{"formula": "amorphous In-Ga-Zn-O (In:Ga:Zn = 3:1:2)", "case": "In atom (neighbours O at 2.07, 2.08, 2.13, 2.20, 2.30 and 2.57 Å; nearest metal Ga at 3.34 Å; 2.49 Å from the defect) at interstitial H (charge +1; as a hydroxyl; nearest metals Zn at 2.4 Å, In at 2.5 Å, In at 2.7 Å, Ga at 3.0 Å and In at 3.0 Å)", "xc": "HSE06 on r²SCAN geometries", "remark": "such values missed their lab check, which had only other elements; a learned potential made the glass", "¹¹⁵In nuclear quadrupole coupling constant (C_Q) [MHz]": -298, "electric field gradient asymmetry parameter": 0.84}
{"formula": "reduced-density amorphous InGaZnO4 (ρ = 5.24 g cm⁻³)", "case": "In atom (neighbours O at 2.09, 2.10, 2.15, 2.28, 2.34 and 2.40 Å; nearest metal Zn at 3.17 Å; 2.78 Å from the defect) at interstitial H (charge +1; as a hydroxyl; nearest metals Zn at 2.5 Å, Zn at 2.5 Å, In at 2.8 Å, In at 2.8 Å and Ga at 2.9 Å)", "xc": "LAK on r²SCAN geometries", "remark": "such values missed their lab check, which had only other elements; a learned potential made the glass; includes a lasting rearrangement of the glass", "¹¹⁵In nuclear quadrupole coupling constant (C_Q) [MHz]": -240, "electric field gradient asymmetry parameter": 0.85}
{"formula": "amorphous In-Zn mixed oxide with a molar In-to-Zn ratio of 2:1", "case": "In atom (bonded to 6 O; 3.72 Å from the defect) at interstitial H (charge -1; as a hydroxyl; nearest metals In at 2.6 Å, Zn at 2.7 Å, In at 2.7 Å, In at 2.7 Å and Zn at 2.8 Å)", "xc": "LAK on r²SCAN geometries", "remark": "such values missed their lab check, which had only other elements; a learned potential made the glass; it may ionize in a larger cell; metals trap two of the electrons, and in HSE06 such forms are almost never as stable as charge +1", "¹¹⁵In nuclear quadrupole coupling constant (C_Q) [MHz]": 258}
{"formula": "amorphous In-Ga-Zn-O (In:Ga:Zn = 4:2:3)", "case": "In atom (bonded to 5 O; 2.88 Å from the defect) at interstitial H (charge -1; as a hydroxyl; nearest metals In at 2.3 Å, In at 2.5 Å, Zn at 2.5 Å, In at 2.6 Å and In at 2.8 Å)", "xc": "DFT-r2SCAN", "remark": "such values missed their lab check, which had only other elements; a learned potential made the glass; metals trap two of the electrons, and in HSE06 such forms are almost never as stable as charge +1", "¹¹⁵In nuclear quadrupole coupling constant (C_Q) [MHz]": 127, "electric field gradient asymmetry parameter": 0.52}
{"formula": "In2O3 in the amorphous state", "case": "In atom (bonded to 6 O at 2.08 to 2.27 Å), defect-free, quenched sample 2", "xc": "LAK on r²SCAN geometries", "remark": "such values missed their lab check, which had only other elements; a learned potential made the glass", "¹¹⁵In nuclear quadrupole coupling constant (C_Q) [MHz]": 200}
{"formula": "amorphous In-Ga-Zn-O (In:Ga:Zn = 4:1:1)", "case": "In atom (bonded to 6 O; 2.95 Å from the defect) at interstitial H (charge -1; as H on metal; nearest metals In at 1.9 Å, In at 2.1 Å, In at 2.9 Å, In at 3.0 Å and Zn at 3.4 Å)", "xc": "DFT-r2SCAN", "remark": "such values missed their lab check, which had only other elements; a learned potential made the glass; usually not the lowest form at this charge", "¹¹⁵In nuclear quadrupole coupling constant (C_Q) [MHz]": -145, "electric field gradient asymmetry parameter": 0.86}
{"formula": "amorphous In-Ga-Zn-O (In:Ga:Zn = 10:1:1)", "case": "In atom (bonded to 5 O; 2.44 Å from the defect) at interstitial H (charge -1; as a hydroxyl; nearest metals In at 2.4 Å, In at 2.5 Å, In at 2.5 Å, In at 2.6 Å and In at 3.1 Å)", "xc": "HSE06 on r²SCAN geometries", "remark": "such values missed their lab check, which had only other elements; a learned potential made the glass; it may ionize in a larger cell; metals trap two of the electrons, and in HSE06 such forms are almost never as stable as charge +1; includes a lasting rearrangement of the glass", "¹¹⁵In nuclear quadrupole coupling constant (C_Q) [MHz]": 245}
{"formula": "amorphous In-Ga mixed oxide with a molar In-to-Ga ratio of 3:1", "case": "In atom (bonded to 5 O; 2.59 Å from the defect) at interstitial H (charge +1; as a hydroxyl; nearest metals In at 2.6 Å, In at 2.6 Å, Ga at 2.8 Å, In at 2.8 Å and In at 3.2 Å)", "xc": "HSE06 on r²SCAN geometries", "remark": "such values missed their lab check, which had only other elements; a learned potential made the glass; includes a lasting rearrangement of the glass", "¹¹⁵In nuclear quadrupole coupling constant (C_Q) [MHz]": -118}
{"formula": "amorphous In-Ga-Zn-O (In:Ga:Zn = 5:1:6)", "case": "In atom (bonded to 5 O at 2.07 to 2.19 Å), defect-free, quenched sample 3", "xc": "r²SCAN with semicore states", "remark": "such values missed their lab check, which had only other elements; a learned potential made the glass", "¹¹⁵In nuclear quadrupole coupling constant (C_Q) [MHz]": 179}
{"formula": "amorphous In-Zn oxide (In:Zn = 1:2)", "case": "In atom (bonded to 5 O; to 6 O without the defect; 2.38 Å from the defect) at an O vacancy (charge +2; the missing O was bonded to 1 In and 3 Zn; nearest metals Zn at 2.0 Å, Zn at 2.2 Å, In at 2.4 Å, Zn at 2.7 Å and Zn at 3.3 Å)", "xc": "DFT-r2SCAN", "remark": "such values missed their lab check, which had only other elements; a learned potential made the glass; includes a lasting rearrangement of the glass", "¹¹⁵In nuclear quadrupole coupling constant (C_Q) [MHz]": 289, "electric field gradient asymmetry parameter": 0.68}
{"formula": "amorphous In-Ga mixed oxide with a molar In-to-Ga ratio of 2:1", "case": "In atom (bonded to 5 O at 2.08 to 2.27 Å), defect-free, quenched sample 1", "xc": "DFT-r2SCAN", "remark": "such values missed their lab check, which had only other elements; a learned potential made the glass", "¹¹⁵In nuclear quadrupole coupling constant (C_Q) [MHz]": 196, "electric field gradient asymmetry parameter": 0.72}
{"formula": "amorphous In-Zn mixed oxide with a molar In-to-Zn ratio of 5:1", "case": "In atom (neighbours O at 2.03, 2.09, 2.11, 2.26 and 2.28 Å; nearest metal In at 2.99 Å; 2.39 Å from the defect) at interstitial H (charge +1; as a hydroxyl; nearest metals In at 2.4 Å, Zn at 2.5 Å, In at 2.6 Å, Zn at 2.9 Å and In at 3.2 Å)", "xc": "LAK on r²SCAN geometries", "remark": "such values missed their lab check, which had only other elements; a learned potential made the glass", "¹¹⁵In nuclear quadrupole coupling constant (C_Q) [MHz]": 311, "electric field gradient asymmetry parameter": 0.29}
{"formula": "amorphous In-Ga-Zn oxide (In:Ga:Zn = 2:1:1)", "case": "In atom (bonded to 5 O; to 6 O without the defect; 3.83 Å from the defect) at interstitial H (charge -1; as H on metal; nearest metals In at 1.7 Å, Zn at 2.3 Å, Ga at 3.0 Å, In at 3.4 Å and In at 3.4 Å)", "xc": "HSE06 on r²SCAN geometries", "remark": "such values missed their lab check, which had only other elements; a learned potential made the glass; usually not the lowest form at this charge", "¹¹⁵In nuclear quadrupole coupling constant (C_Q) [MHz]": 146}
{"formula": "amorphous In-Ga mixed oxide with a molar In-to-Ga ratio of 1:1", "case": "In atom (bonded to 5 O; 3.23 Å from the defect) at interstitial H (charge -1; as a hydroxyl; nearest metals Ga at 2.4 Å, Ga at 2.4 Å, Ga at 2.6 Å, In at 2.9 Å and In at 3.1 Å)", "xc": "HSE06 on r²SCAN geometries", "remark": "such values missed their lab check, which had only other elements; a learned potential made the glass; it may ionize in a larger cell; metals trap two of the electrons, and in HSE06 such forms are almost never as stable as charge +1; includes a lasting rearrangement of the glass", "¹¹⁵In nuclear quadrupole coupling constant (C_Q) [MHz]": -266}
{"formula": "amorphous In-Ga-Zn oxide (In:Ga:Zn = 2:2:1)", "case": "In atom (bonded to 5 O at 2.04 to 2.30 Å), defect-free, quenched sample 5", "xc": "HSE06 on r²SCAN geometries", "remark": "such values missed their lab check, which had only other elements; a learned potential made the glass", "¹¹⁵In nuclear quadrupole coupling constant (C_Q) [MHz]": -154}
{"formula": "amorphous In-Zn mixed oxide with a molar In-to-Zn ratio of 1:1", "case": "In atom (bonded to 6 O; 2.43 Å from the defect) at interstitial H (charge -1; as a hydroxyl; nearest metals Zn at 2.0 Å, In at 2.4 Å, In at 2.7 Å, In at 2.7 Å and In at 3.0 Å)", "xc": "LAK on r²SCAN geometries", "remark": "such values missed their lab check, which had only other elements; a learned potential made the glass; metals trap two of the electrons, and in HSE06 such forms are almost never as stable as charge +1", "¹¹⁵In nuclear quadrupole coupling constant (C_Q) [MHz]": -70}
{"formula": "amorphous In-Ga-Zn-O (In:Ga:Zn = 2:1:3)", "case": "In atom (bonded to 6 O; 3.44 Å from the defect) at interstitial H (charge -1; as a hydroxyl; nearest metals Zn at 2.4 Å, Zn at 2.6 Å, In at 2.7 Å, In at 2.7 Å and Zn at 2.8 Å)", "xc": "DFT-r2SCAN", "remark": "such values missed their lab check, which had only other elements; a learned potential made the glass; it may ionize in a larger cell; metals trap two of the electrons, and in HSE06 such forms are almost never as stable as charge +1; includes a lasting rearrangement of the glass", "¹¹⁵In nuclear quadrupole coupling constant (C_Q) [MHz]": 135, "electric field gradient asymmetry parameter": 0.14}